DFT results

r2SCAN, against HSE06's band edges predicts that a fluorine-for-oxygen substitution (FO) in rhombohedral AlB2LuO6 in R-3, No. 148 has a position of the defect's donor level below E_CBM of 1.85 eV, an acceptor ionization energy of 5.92 eV and a F defect level depth (deepest level) of 1.85 eV.

r2SCAN gives the trigonal Ba2Gd5Sb3Te4(01-14) surface in P3m1, No. 156 a specific surface energy of 0.47 J/m^2.

r2SCAN gives the monoclinic Cu16Nb12O48Ta3W(100) surface in P2, No. 3 a specific surface energy of 0.82 J/m^2.

HSE06 gives tetragonal P4SiSnZn2 in I-4, No. 82 a calculated direct band gap of 2.15 eV.